First-principles data

At the r2SCAN meta-GGA level, Ta14NbW [Cmmm] shows a plasma frequency of 6.76 eV, a rms Fermi velocity of 5.31 ×10⁵ m/s, a resistivity times mean free path of 6.06 ×10⁻¹⁶ Ω m², a lowest plasma frequency of 5.73 eV, a highest plasma frequency of 8.02 eV and a resistivity times mean free path along best axis of 4.33 ×10⁻¹⁶ Ω m².
According to r2SCAN meta-GGA, HfMn6GaGe5 [P6mm] has a quadrupole coupling size (Ga) of 4.90 MHz and a highest NQR line (Ga) of 2.45 MHz.
At the r2SCAN meta-GGA level, Fe2Ni6Ga [C2/m] shows an elastic constant (C11) of 308 GPa, an elastic constant (C12) of 167 GPa, an elastic constant (C13) of 123 GPa, an elastic constant (C22) of 255 GPa, an elastic constant (C23) of 156 GPa and an elastic constant (C33) of 306 GPa.
At the r2SCAN meta-GGA level, YScTeO6 [P-31c] shows a mean Bader charge (Y) of 2.36 e, a mean Bader charge (Sc) of 2.12 e, a mean Bader charge (Te) of 3.46 e and a mean Bader charge (O) of -1.32 e.
According to r2SCAN meta-GGA, LaPtTl [P-62m] has an electrons per atom (filled shells, Tl 6s) of 1.3, a band centre from the Fermi level (filled shells, Tl 6s) of -6.78 eV, an electrons per atom (filled shells, Tl 6p) of 1.9 and a band centre from the Fermi level (filled shells, Tl 6p) of -2.36 eV.
According to r2SCAN meta-GGA, Sc3CoRu2Sn3 [P-62m] has a quadrupole coupling size (Co) of 124 MHz, a highest NQR line (Co) of 26.6 MHz, a field gradient Vzz (Ru) of 7.25 ×10²¹ V/m², a field gradient's asymmetry (Ru) of 0.00, a quadrupole coupling size (Ru) of 80.6 MHz and a highest NQR line (Ru) of 24.2 MHz.
According to r²SCAN + SOC, FrCeAgS3 [Cmcm] has a valence spin splitting of 0.00 meV, a valence spin splitting coefficient α of 0.00 eV Å, a conduction spin splitting of 0.00 meV and a conduction spin splitting coefficient α of 0.00 eV Å.
According to r²SCAN+U+rVV10, HgFeCl2 [C2/m] has a largest spin moment within a sphere of 3.61 μB.